DFT results

Within r²SCAN, CuGa2AsSe2 (I-4m2) (remark: without LO-TO splitting) is found to have a highest phonon wavenumber at q = 0 (without LO–TO splitting) of 269 cm⁻¹. Within r²SCAN+U, Ca4MnO5 (I4/m) (remark: without LO-TO splitting) is found to have a highest phonon wavenumber at q = 0 (without LO–TO splitting) of 432 cm⁻¹.